formula & space group & case & lab value & functional & theoretical band gap E$_g$ [eV] \\
\hline
Nb$_2$RuSi$_2$ (100) & P4/mbm, #127 & 6.1 Å thin film & - & PBEsol & 0.0 \\
Ta4TiC5 & Immm & (001) surface, 7.8 Å film & - & GAM & 0.0 \\
Fe$_5$PtPd$_4$ (101) & P4/mmm, #123 & 10.6 Å thin film & - & HISS & 0.0 \\
Nb4CrN5 & I4/m & (001) surface, 8.6 Å film & - & PBEsol & 0.0 \\
ordered Hf$_{2.5}$Ti$_{1.5}$Mo$_3$ & Pm, #6 & - & - & HSE06 & 0.0 \\
Cu2HgSiS2Se2 & P1 & - & - & HSE06 & 1.2 \\
ordered Ta$_{1.5}$Nb$_{1.5}$Mo & R$\bar{3}$m, #166 & - & - & HSE06 & 0.0 \\
SiSe$_2$ & P$\bar{4}$m2, #115 & free-standing 2D crystal, 1L & bulk SiSe2 (phase not stated): band gap 2.4 eV & HSE06+D3 & 2.1 \\